Computed values

r2SCAN predicts that Ba3Ag2Au4 (C2/m, no. 12) has a formation energy of -0.7 eV per atom.
r2SCAN gives SrTi4N6 (Cmcm, no. 63) a formation energy of -1.6 eV per atom.
r2SCAN predicts that Ti2MnCo3 (P-3m1) has a formation energy of -0.4 eV per atom.
r2SCAN+U predicts that Rb2NiPt2O6 (C2/m, no. 12) has a formation energy of -1.2 eV per atom.
r2SCAN predicts that Cu3Au3Al2 (Immm, no. 71) has a formation energy of -0.2 eV per atom.
r2SCAN+U gives SmCoO3 (Pnma) a formation energy of -2.5 eV per atom.
r2SCAN gives BaCaAu2 (P4/mmm) a formation energy of -0.8 eV per atom.
r2SCAN+rVV10 predicts that K3VTe2Se2 (Fmm2, no. 42) has a formation energy of -1.1 eV per atom.
r2SCAN predicts that CaIr2Al2 (P4/mbm, no. 127) has a formation energy of -0.8 eV per atom.
r2SCAN predicts that Y5Ru2In2 (Cmce, no. 64) has a formation energy of -0.4 eV per atom.
r2SCAN+rVV10 predicts that Cs2RbPdO2 (Pnnm, no. 58) has a formation energy of -1.0 eV per atom.
r2SCAN+rVV10 gives LuHI (R-3m) a formation energy of -1.1 eV per atom.